SrBeBiH (space group P3m1) / G0W0 with spin-orbit coupling / calculated energy band gap 1.66 eV
CaY<sub>2</sub>O<sub>2</sub> (space group I4/mmm) / r2SCAN+rVV10 / calculated energy band gap 0.00 eV
AcPdIn (space group Pnma) / r2SCAN meta-GGA / calculated energy band gap 0.00 eV
HgTiTeO6 (space group P312) / HSE06 hybrid DFT / calculated energy band gap 2.74 eV
KMoO<sub>3</sub>F (space group P2<sub>1</sub>/m) / DD-r2SCANH with spin-orbit coupling / calculated energy band gap 6.48 eV
Fe<sub>2</sub>Pt<sub>3</sub>Al (space group Pmmm) / r2SCAN meta-GGA / calculated energy band gap 0.00 eV
LiZn<sub>6</sub>Al<sub>17</sub>Te<sub>32</sub> (space group P-4) / HSE06 hybrid DFT / calculated energy band gap 2.50 eV
BaSrNdAlSe5 (space group Fmmm) / HSE06 hybrid DFT (remark: 4f levels left out) / calculated energy band gap 1.86 eV